Simulation summary

1. reaction Ti(CH3)2Cp2(g) + 6 Al(CH3)2Cl(g) + 13/2 H2(g) → Al3Ti(s) + 3 Al(CH3)Cl2(g) + 2 CpH(g) + 11 CH4(g): r2SCAN+rVV10//rev-vdW-DF2 (remark: this method missed its lab check, putting depositions too far uphill) ΔE_elec of reaction -6.97 eV, reaction Gibbs energy at 200 °C with all gaseous species at partial pressures of 1 bar -6.72 eV, reaction Gibbs energy at 300 °C with all gaseous species at partial pressures of 1 bar -6.86 eV, reaction Gibbs energy at 400 °C with all gaseous species at partial pressures of 1 bar -6.97 eV
2. SiO2/Si0.5Ge0.5(001) strained to Si, Si dangling bond (backed by two Si and one Ge, a centre of the Pb family) near the interface, 0.9 Å into the Si0.5Ge0.5 from interface 1, total charge 0, reaction: Si• + HF → Si-F + H: RPBE (remark: one path at one site in one model; the released atom ends up bonded, not free; an end point may not be fully relaxed; the path dips below its end; not checked against measurements) ΔE_FS vs. DB⁰ + HF(g) 0.17 eV